Simulation summary

amorphous phase of Al2SiO5, reaction Al-O + NH3 → Al-NH2 + H-O of one molecule with one Al-O bond, at one 1.72 Å bond selected for low transition-state and product energies, attacked Al coordinated by 4 O, leaving O by 2 Al, Al–O–Al angle 169° by r²SCAN+rVV10 (remark: this method missed its lab check on reaction energies; a learned potential made the glass; other bonds change too; the search is unsure in glasses with a metal; the attacked bond doesn't fully break) → Gibbs free energy of reaction at 25 °C with each gas at 1 bar -0.61 eV, Gibbs free energy of reaction at 400 °C with each gas at 1 bar 0.05 eV, Gibbs free energy of reaction at 900 °C with each gas at 1 bar 0.88 eV
BPSG (Si28B6P4O75 model, Si:B:P = 14:3:2), reaction P-O + HBr → P-Br + H-O of one molecule with one P-O bond, local environment of one typical 1.56 Å bond: 4 O around the attacked P, 1 P and 1 Si around the departing O, with a 143° bond angle at the latter by r²SCAN+rVV10 (remark: this method missed its lab check on reaction energies; the glass is a bond-switching model; other bonds change too; includes a lasting rearrangement of the glass) → Gibbs free energy of reaction at 25 °C with each gas at 1 bar 1.64 eV, Gibbs free energy of reaction at 400 °C with each gas at 1 bar 2.22 eV, Gibbs free energy of reaction at 900 °C with each gas at 1 bar 2.95 eV
amorphous phase of InGaZnO4, reaction In-O + HF → In-F + H-O of one molecule with one In-O bond, one reaction site selected for a low transition state, bond length 2.2 Å, 5 O on the attacked In, 2 Zn and 2 In on the leaving O, angles to that bond at O of 103°, 104° and 105° by r²SCAN+rVV10 (remark: this method missed its lab check on reaction energies; a learned potential made the glass; other bonds change too; the search is unsure in glasses with a metal; the molecule falls apart with no barrier; includes a lasting rearrangement of the glass) → Gibbs free energy of reaction at 25 °C with each gas at 1 bar -0.66 eV, Gibbs free energy of reaction at 400 °C with each gas at 1 bar -0.10 eV, Gibbs free energy of reaction at 900 °C with each gas at 1 bar 0.63 eV
amorphous Ta3N5, reaction Ta-N + H2S → Ta-SH + H-N of one molecule with one Ta-N bond, at one 2.01 Å bond picked for a low transition state and as typical, with the attacked Ta bonded to 5 N, and the leaving N to 3 Ta at angles of 101° and 141° to the bond by r²SCAN+rVV10 (remark: this method missed its lab check on reaction energies; a learned potential made the glass; other bonds change too; the search is unsure in glasses with a metal; the molecule falls apart with no barrier; the attacked bond doesn't fully break; includes a lasting rearrangement of the glass) → Gibbs free energy of reaction at 25 °C with each gas at 1 bar 0.74 eV, Gibbs free energy of reaction at 400 °C with each gas at 1 bar 1.43 eV, Gibbs free energy of reaction at 900 °C with each gas at 1 bar 2.32 eV
a-Si:H supercell of composition H12Si108 (hydrogen atomic fraction 10%), reaction Si-Si + HCl → Si-Cl + H-Si of one molecule with one Si-Si bond, for a typical Si–Si bond of 2.41 Å, with 4 Si neighbors on the attacked atom and 4 on the leaving atom, whose other bonds make angles of 90°, 107° and 118° with this bond by r²SCAN+rVV10 (remark: this method missed its lab check on reaction energies; a learned potential made the glass; some cells of the glass have a lower form) → Gibbs free energy of reaction at 25 °C with each gas at 1 bar -0.04 eV, Gibbs free energy of reaction at 400 °C with each gas at 1 bar 0.54 eV, Gibbs free energy of reaction at 900 °C with each gas at 1 bar 1.29 eV
amorphous SrTiO3, reaction Ti-O + H2 → Ti-H + H-O of one molecule with one Ti-O bond, at one 1.99 Å bond picked as typical, with the attacked Ti bonded to 5 O, and the leaving O to 2 Ti and 2 Sr at angles of 86°, 97° and 101° to the bond by r²SCAN+rVV10 (remark: this method missed its lab check on reaction energies; a learned potential made the glass; other bonds change too; the search is unsure in glasses with a metal; reducing the cations instead may be far more favourable) → Gibbs free energy of reaction at 25 °C with each gas at 1 bar 1.73 eV, Gibbs free energy of reaction at 400 °C with each gas at 1 bar 2.22 eV, Gibbs free energy of reaction at 900 °C with each gas at 1 bar 2.88 eV
hydrogenated silicon-rich silicon nitride (SRN, a-SiN:H, H atomic fraction 13%) represented by Si52N56H16, reaction Si-N + HBr → Si-Br + H-N of one molecule with one Si-N bond, at one 1.73 Å bond picked as typical, with the attacked Si bonded to 1 H and 3 N, and the leaving N to 1 H and 2 Si at angles of 107° and 149° to the bond by r²SCAN+rVV10 (remark: this method missed its lab check on reaction energies; the glass is a bond-switching model; the molecule falls apart with no barrier; the attacked bond doesn't fully break) → Gibbs free energy of reaction at 25 °C with each gas at 1 bar 0.56 eV, Gibbs free energy of reaction at 400 °C with each gas at 1 bar 1.17 eV, Gibbs free energy of reaction at 900 °C with each gas at 1 bar 1.96 eV